With LAK on r²SCAN geometries, we obtain for a Ga atom (with a share of the trapped electrons; neighbours O at 1.86, 1.87 and 1.94 Å; nearest metal Ga at 2.47 Å; 3.95 Å from the defect) at interstitial H (charge -1; as a hydroxyl; nearest metals Zn at 2.4 Å, In at 2.6 Å, Ga at 2.6 Å, Ga at 2.6 Å and Zn at 2.7 Å) in a-In–Ga–Zn–O with cation ratio In:Ga:Zn = 1:3:6 (remark: such values missed their lab check; a learned potential made the glass; metals trap two of the electrons, and in HSE06 such forms are almost never as stable as charge +1) a ⁷¹Ga QCC (C_Q) of -17.7 MHz and a quadrupolar asymmetry parameter ηQ of 0.49.
Calculations on a Ga atom (bonded to 5 O at 1.88 to 1.98 Å) (the lower in coupling of 2 such) in amorphous In-Ga oxide (In:Ga = 1:5) (defect-free, quenched sample 7) with LAK on r²SCAN geometries (remark: such values missed their lab check; a learned potential made the glass) yield a ⁷¹Ga QCC (C_Q) of 15.3 MHz.